Calculations on a neutral Ge-on-Sn antisite defect (Ge_{Sn}) in Sn₂GeSiO₈ (space group #12) (supercell size: 36 atoms, reference: pure elements) with RPBE (remark: doubtful: it includes the strain energy of another functional's geometry) yield a formation energy E_f of -0.69 eV.

Calculations on a neutral N vacancy defect (Vac_{N}) (site 4 of 6) in In₂AlN₃ (space group #8) (supercell size: 24 atoms, reference: pure elements) with DFT-PBE (remark: doubtful: it includes the strain energy of another functional's geometry) yield a formation energy E_f of 1.16 eV.

With TPSS, we obtain for a neutral Sb-on-Ge antisite in GeSb2Te4 (space group R3m) (28-atom cell, from the pure elements) (remark: doubtful: it includes the strain energy of another functional's geometry) a formation energy E_f of 0.47 eV.

With PET-OMat-S (machine-learned potential), we obtain for a neutral Ge vacancy defect (Vac_{Ge}) (next to 4 Ge) in ordered Si₀.₅Ge₀.₃₇₅Sn₀.₁₂₅ (space group #156) (supercell size: 32 atoms, reference: pure elements) a formation energy E_f of 2.37 eV.

Calculations on a neutral interstitial H atom (Hᵢ) in titanium disulphide (TiS₂) (space group #164) (S-rich limit, 27-atom supercell) with PET-OMAD-S (machine-learned potential) (remark: doubtful: it includes the strain energy of another functional's geometry) yield a formation energy E_f of 0.16 eV.

Calculations on a neutral Ta-on-Sn antisite defect (Ta_{Sn}) in A15 Ta₃Sn (Sn-rich limit, 32-atom supercell) with MACE-MPA-0 (machine-learned potential) yield a formation energy E_f of 0.28 eV.

Calculations on a neutral Nb-on-Al antisite defect (Nb_{Al}) (next to 8 Al, 3 Nb and 1 Ta) in ordered Ta₀.₅Nb₀.₅Al₃ (space group #12) (supercell size: 24 atoms, reference: pure elements) with DFT-PBE yield a formation energy E_f of 1.74 eV.

Calculations on a neutral interstitial Cu atom (Cuᵢ) in Sc₂CO (space group #187) (supercell size: 32 atoms, reference: pure elements) with PET-OMAD-S (machine-learned potential) yield a formation energy E_f of 0.88 eV.

Calculations on a neutral Hf vacancy defect (Vac_{Hf}) in rutile hafnium(IV) oxide (O-rich limit, 24-atom supercell) with MACE-MPA-0 (machine-learned potential) yield a formation energy E_f of 5.55 eV.

With PET-OMat-S+D3(BJ) (machine-learned potential), we obtain for a neutral Ta vacancy defect (Vac_{Ta}) in ordered Ta₀.₅Nb₀.₅P (space group #44) (supercell size: 36 atoms, reference: pure elements) a formation energy E_f of 4.20 eV.

Calculations on a neutral W vacancy defect (Vac_{W}) in NbWMo₂ (space group #35) (supercell size: 36 atoms, reference: pure elements) with MACE-MPA-0 (machine-learned potential) yield a formation energy E_f of 3.74 eV.

With DFT-PBE, we obtain for a neutral As-on-Al antisite defect (As_{Al}) in ordered AlAs₀.₂₅P₀.₇₅ (space group #215) (supercell size: 32 atoms, reference: pure elements) a formation energy E_f of 2.52 eV.

With DFT-PBE, we obtain for a neutral Ga interstitial in Ga3AlAs4 (space group R3m) (32-atom cell, from the pure elements) (remark: doubtful: it includes the strain energy of another functional's geometry) a formation energy E_f of 2.81 eV.

With DFT-PBE, we obtain for a neutral La vacancy defect (Vac_{La}) in LaRuSi (space group #129) (supercell size: 24 atoms, reference: pure elements) a formation energy E_f of 2.88 eV.

Calculations on a neutral O vacancy defect (Vac_{O}) (next to 1 Si) in Zr₂GeSiO₈ (space group #82) (supercell size: 24 atoms, reference: pure elements) with DFT-PBE yield a formation energy E_f of 5.52 eV.

With DFT-PBE, we obtain for a neutral interstitial B atom (Bᵢ) in CuAl₆ (space group #12) (Al-rich limit, 35-atom supercell) (remark: doubtful: it includes the strain energy of another functional's geometry) a formation energy E_f of 1.23 eV.